Simulation summary

Cu2SnS3 (Cc, #9), (010)-oriented surface, film thickness 5.7 Å by SCAN (remark: doubtful: the gap is so narrow that the bands may be crossed or inverted) => theoretical smallest direct gap 0.478 eV